Computed values

Q: What does r²SCAN+rVV10 give for Ag2GaSbSe4 [I-4, tetragonal] (remark: has imaginary modes; without LO-TO splitting)?
A: The highest zone-center phonon frequency is 228 cm⁻¹.

Task: estimate the r²SCAN + SOC result for HoRh3C [Pm-3m, cubic] (remark: The undoped crystal's own electrons and holes change the coefficient by 10 μV/K or more up to 10²⁰ per cm³ at 300 K, up to 10²¹ at 600 K and up to 10²¹ at 900 K, and the second set's often at heavier doping and lower temperature too. Those values, of which some even have their sign reversed, hang on the overlap, and on giving electrons and holes the same relaxation time. r2SCAN can close a real gap. In the DFT code and without spin-orbit coupling, HSE06 gives these bands no gap).
Answer: undoped Seebeck coefficient (300 K) -10 μV/K, undoped Seebeck coefficient (600 K) -12 μV/K and undoped Seebeck coefficient (900 K) -5 μV/K

Q: What does r2SCAN give for MoO3 [P-1]?
A: The static dielectric constant is 27.6.
When MoO3 (Pnma) is measured, the static permittivity is 18 (298 K, at 1-40 kHz).

Task: estimate the r2SCAN result for MgCuSn [F-43m].
Answer: resistivity rise at 300 K 0.36 % per K, resistivity at 77 K 0.92 μΩ cm, resistivity of 8nm wire along best of three axes at 300 K 18 μΩ cm, current weighted mean free path at 300 K 19 nm, Drude lifetime at 300 K 17 fs and electronic thermal conductivity by Wiedemann Franz at 300 K 130 W/(m K)

Task: estimate the r²SCAN+U result for CoPdTeO6 [P-31c, trigonal] (for T = 600 K).
Answer: lattice thermal conductivity (a) 7.6 W/(m K), lattice thermal conductivity (b) 7.6 W/(m K) and lattice thermal conductivity (c) 4.0 W/(m K)

Q: What does r²SCAN+rVV10 and r²SCAN give for La3CuSnSe7 [P63]?
A: The strongest Raman line is 199 cm-1, the strongest Raman line percent of area is 43, the strongest Raman line efficiency is 4800 ×10⁻⁹ per cm per sr, the total Raman efficiency is 11000 ×10⁻⁹ per cm per sr and the mean electronic permittivity is 8.10.

Task: estimate the r²SCAN+U result for Ba3Fe2PtO9 [P6_3mc, hexagonal] (for T = 300 K).
Answer: lattice thermal conductivity within one 100 nm grain (a) 2.1 W/(m K), lattice thermal conductivity within one 100 nm grain (b) 2.1 W/(m K) and lattice thermal conductivity within one 100 nm grain (c) 2.0 W/(m K)

Q: What does HSE06 + SOC give for CB electrons in bismuth oxysulphide [Pnnm, orthorhombic]?
A: The Seebeck coefficient at 300 K (doping 1e+18 per cm³) is -314 μV/K, the Seebeck coefficient at 300 K (doping 1e+19 per cm³) is -137 μV/K and the Seebeck coefficient at 300 K (doping 1e+20 per cm³) is -38 μV/K.